Calculated properties

With r2SCAN on HSE06 geometries, we obtain for an Al_Ga-Zn_Ga pair in wurtzite GaN [P63mc, hexagonal] (charge 0, spin 1/2, about C1 symmetry, nucleus: Ga with 4 N at 1.93 to 1.96 Å, 1.95 Å from the atom with the most spin, the 2nd highest in isotropic coupling's size of 3 such) (remark: the isotropic part lacks core polarization; in a test radical the isotropic part was over 25% off the all-electron value) a Fermi contact term for ⁶⁹Ga of -74.6 MHz and a Ga-69 dipolar hyperfine constant A_dip (A∥ = A_iso + 2A_dip) of 1.69 MHz.